B3LYP-D4/C-PCM with no outer waters predicts that [AgCl(H₂O)₂](aq) (distorted T-shaped, singlet) has a bond distance R(Ag–Cl) of 2.389 angstrom, a distance from Ag to the nearest coordinated water oxygen of 2.267 angstrom and a longest Ag–water bond distance of 2.629 angstrom.